C4H7Al3FN2O12P3 [P-1] | HSE | calculated VBM–CBM gap: 6.14 eV
Y2Pd3AgSi4 [P-4m2] | r²SCAN | calculated VBM–CBM gap: 0.00 eV
calcium iron fluoride CaFeF5 [C2/c] | HSE | calculated VBM–CBM gap: 4.98 eV
rubidium yttrium tin sulfide Rb3Y3SnS8 [R-3m] | HSE | calculated VBM–CBM gap: 1.64 eV
Mo3SCl7 [Cm] | HSE | calculated VBM–CBM gap: 2.89 eV
C6H16N6NiS2 [P-1] | HSE | calculated VBM–CBM gap: 3.44 eV
Rb3B6O10Br [R3m] | HSE | calculated VBM–CBM gap: 6.56 eV
KC4N3 [P-1] | HSE | calculated VBM–CBM gap: 5.11 eV